When C_B in Ta2CrB2 (P4/mbm) (1 in 12) is calculated with r2SCAN+rVV10, the ΔE_sub is 1.2 eV. When Sb_Se in Hg2SeTe (P-4m2) (1 in 8) is calculated with PBEsol+D3(BJ) (remark: doubtful: it includes the strain energy of another functional's geometry), the ΔE_sub is 1.2 eV. We ran r2SCAN+rVV10 on Pd substituting for Rh in La3Ir7Rh2 (C2/m) (1 in 6) (remark: doubtful: it includes the strain energy of another functional's geometry) and found that its ΔE_sub is -0.2 eV. We ran DFT (LDA) on P_N (next to 4 Sc and 2 Y) in Y2Sc5AlN8 (C2/m) (1 in 16) (remark: doubtful: it includes the strain energy of another functional's geometry) and found that its ΔE_sub is 4.3 eV. When As_Se in Mg3HgSe4 (P-43m) (1 in 16) is calculated with SG4 (remark: doubtful: it includes the strain energy of another functional's geometry), the ΔE_sub is 2.6 eV. When Ge_Ga in In3Ga2As3Sb2 (F222) (1 in 6) is calculated with DFT-r2SCAN, the ΔE_sub is 1.2 eV. When C_S in Zr2PS2 (R-3m) (1 in 14) is calculated with rVV10, the ΔE_sub is 3.5 eV. We ran DFT-HSE06 on Ga_In (site 1 of 6) in AgIn6Au5Sn3 (P1) (1 in 12) and found that its ΔE_sub is 0.2 eV. When Sb_Ge (site 4 of 6) in Ge3Si (P21/m) (1 in 24) is calculated with vdW-DF2 (remark: doubtful: it includes the strain energy of another functional's geometry), the ΔE_sub is 0.7 eV. When Ti_Sc (8-fold site) in Sc3Zn2Ga (P-3m1) (1 in 18) is calculated with DFT-PBEsol, the ΔE_sub is 0.5 eV. When Al_Zn in ZnBi2MnO6 (R3) (1 in 4) is calculated with DFT-r2SCAN, the ΔE_sub is -3.7 eV. When Na_In in corundum-type indium oxide (1 in 16) is calculated with r2SCAN+rVV10, the ΔE_sub is 4.8 eV. We ran DFT-r2SCAN on Rb_Ba in BaPt3Cu2 (P6/mmm) (1 in 6) (remark: doubtful) and found that its ΔE_sub is 2.7 eV. We ran DFT (LDA) on As substituting for S (site 6 of 6) in TaSn4S6Se4 (P3m1) (1 in 18) (remark: doubtful: it includes the strain energy of another functional's geometry) and found that its ΔE_sub is 1.9 eV. When Pt_Al in CsCl-type nickel monoaluminide (1 in 16) is calculated with DFT-r2SCAN, the ΔE_sub is 0.7 eV. When I_Te (next to 1 Hg and 3 Zn) in HgZn3SeTe3 (P3m1) (1 in 12) is calculated with PET-MAD-S 1.6+D3(BJ) (machine-learned potential), the ΔE_sub is 0.1 eV. When bismuth incorporated on the iridium sublattice in Cu3Au-type Ir₃Nb (1 in every 24 substituted) is calculated with r2SCAN+SOC (remark: doubtful: it includes the strain energy of another functional's geometry), the ΔE_sub is 3.8 eV. When Sb_Bi in Gd6FeBi2 (P-62m) (1 in 6) is calculated with DFT-PBEsol (remark: doubtful), the ΔE_sub is -0.5 eV. We ran DFT-PBEsol on P substituting for O (site 3 of 4) in YInO3 (P63cm) (1 in 18) and found that its ΔE_sub is 7.0 eV. When Rh_Sn in α-tin (1 in 32) is calculated with vdW-DF-cx, the ΔE_sub is 1.2 eV. We ran r2SCAN+SOC on Na_Rb in RbAuC2 (P4/mmm) (1 in 8) and found that its ΔE_sub is 0.6 eV. When Bi_Te in Cu2CdSiS2Te2 (C2) (1 in 8) is calculated with DFT-PBEsol, the ΔE_sub is 1.3 eV. We ran vdW-DF2 on Ta substituting for Mo (site 1 of 2) in α-NiMoO4 (C2/m) (1 in 4) (remark: doubtful: it includes the strain energy of another functional's geometry) and found that its ΔE_sub is -1.7 eV. When In substituting for Ag in SrMg4AgZn2 (R-3m) (1 in 4) is calculated with r2SCAN+D3(BJ)-ATM, the ΔE_sub is 0.2 eV.